Simulation summary

r2SCAN predicts that Ag4ZnCdAl2Te8 (space group C2) has a ΔH_f of -0.33 eV atom⁻¹.
LDA predicts that ZrCu2Si2 (space group I4/mmm) (remark: doubtful: it includes the strain energy of another functional's geometry) has a ΔH_f of -0.54 eV atom⁻¹.
PBEsol+D3(BJ) predicts that InGa4PAs4 (space group Imm2) (remark: doubtful: it includes the strain energy of another functional's geometry) has a ΔH_f of -0.26 eV atom⁻¹.
optB88-vdW gives a sheet of AuAsTe (space group Pca21) (1 layer) (remark: doubtful: it includes the strain energy of another functional's geometry) a ΔH_f of 0.13 eV atom⁻¹.
vdW-DF2 predicts that Nb4AlB (space group P4/mcc) (remark: doubtful: it includes the strain energy of another functional's geometry) has a ΔH_f of -0.30 eV atom⁻¹.
r2SCAN gives K2PbSn2Se4 (space group C2/m) a ΔH_f of -0.83 eV atom⁻¹.
mBEEF predicts that La2PtAl6Si4 (space group R-3m) (remark: doubtful: it includes the strain energy of another functional's geometry) has a ΔH_f of -0.62 eV atom⁻¹.
r2SCAN-L predicts that CoNi4 (space group C2/m) (remark: doubtful: it includes the strain energy of another functional's geometry) has a ΔH_f of 0.01 eV atom⁻¹.
PBEsol gives Ti2Ir (space group I4/mmm) a ΔH_f of -0.73 eV atom⁻¹.
TM predicts that Sr4PSbICl (space group P2/m) has a ΔH_f of -1.54 eV atom⁻¹.
HSE06 predicts that Sr4Cu4Sb3As (space group I4mm) (remark: doubtful: it includes the strain energy of another functional's geometry) has a ΔH_f of -0.78 eV atom⁻¹.
HSE06 predicts that Cu2CdSiSe3Te (space group Cm) has a ΔH_f of -0.47 eV atom⁻¹.
HSE06 gives Ti5TaRu6 (space group Immm) (remark: doubtful: it includes the strain energy of another functional's geometry) a ΔH_f of -0.94 eV atom⁻¹.
LDA gives ZnCd4Se5 (space group I-4) (remark: doubtful: it includes the strain energy of another functional's geometry) a ΔH_f of -0.46 eV atom⁻¹.
r2SCAN predicts that TiCrN (space group P4/nmm) (remark: doubtful: it includes the strain energy of another functional's geometry) has a ΔH_f of -1.19 eV atom⁻¹.
WC gives Ir4MgZnAl2 (space group I4/mmm) (remark: doubtful: it includes the strain energy of another functional's geometry) a ΔH_f of -0.60 eV atom⁻¹.